Computed values

At the r2SCAN+rVV10 level, AgCuZnSiSe₄ [I-4, #82] shows a formation energy per atom of -0.4 eV per atom.
According to HSE12s+SOC, SrAg₄Ge₃ [P4/mmm, #123] has an average volume per atom of 21 Å3/atom.
At the PBEsol level, Cs3SbF6 [R3] shows a formation energy per atom of -2.6 eV per atom.
At the PBEsol level, PbHfS₃ [R3m, #160] shows an energy relative to the Pm-3m phase of -112.0 meV atom⁻¹.